Calculated properties

Calculations on triclinic NiSi<sub>3</sub>P<sub>2</sub> in P1, triclinic with r2SCAN meta-GGA yield a C45 of -9.3 GPa, a C46 of -19.2 GPa and a C56 of 3.5 GPa. Calculations on orthorhombic BaPd in Cmcm, orthorhombic with r2SCAN meta-GGA yield an imaginary part of the interband dielectric function at 0.5 eV of 30, an imaginary part of the interband dielectric function at 0.75 eV of 25, an imaginary part of the interband dielectric function at 1 eV of 25, an imaginary part of the interband dielectric function at 1.25 eV of 23, an imaginary part of the interband dielectric function at 1.5 eV of 15 and an imaginary part of the interband dielectric function at 2 eV of 12. Calculations on orthorhombic NbCrB<sub>2</sub> in Amm2, orthorhombic with r2SCAN meta-GGA yield a ⟨V<sub>Bader</sub>⟩(Nb) of 11.9 Å^3, a ⟨V<sub>Bader</sub>⟩(Cr) of 9.9 Å^3 and a ⟨V<sub>Bader</sub>⟩(B) of 8.8 Å^3. Calculations on manganotapiolite (MnTa<sub>2</sub>O<sub>6</sub>) with r²SCAN+U shifted to the HSE06 gap yield a n<sub>o</sub>(589 nm) of 2.28 and an index of refraction for c-polarized light (589 nm) of 2.29. Calculations on Mn2ZnC in R-3m with r2SCAN meta-GGA yield a heat of formation of -0.08 eV atom⁻¹. With r2SCAN meta-GGA, we obtain for orthorhombic CoInSn in Fddd, orthorhombic a density of states at the Fermi level of 0.50 per eV per atom. Calculations on Cs2BaIn2Br6 in C2/m with r²SCAN+rVV10 yield a ⟨V<sub>Bader</sub>⟩(Cs) of 40.9 Å^3, a ⟨V<sub>Bader</sub>⟩(Ba) of 28.9 Å^3, a ⟨V<sub>Bader</sub>⟩(In) of 35.0 Å^3 and a ⟨V<sub>Bader</sub>⟩(Br) of 45.1 Å^3. Calculations on orthorhombic Sc<sub>3</sub>MnGa<sub>5</sub> in Amm2, orthorhombic with r2SCAN meta-GGA yield a ⟨V<sub>Bader</sub>⟩(Sc) of 12.1 Å^3, a ⟨V<sub>Bader</sub>⟩(Mn) of 15.6 Å^3 and a ⟨V<sub>Bader</sub>⟩(Ga) of 21.4 Å^3.